{"formula": "orthorhombic (Pca2_1) Hf0.5Zr0.5O2(001) ferroelectric capacitor with O-terminated RuO2(100) electrodes at zero bias", "case": "8 cation planes thick, ordered alloy, rutile RuO2 strained to fit the film, abrupt single-domain model, polarization counted from cubic fluorite, with 1/2 H added for each outermost cation at its top interface", "xc": "r2SCAN+rVV10", "remark": "not checked against measurements; an electrode reconstructed; sensitive to spin", "difference between the polarities in the two interfaces' mean electron barrier (polarized up minus down) [eV]": 0.36}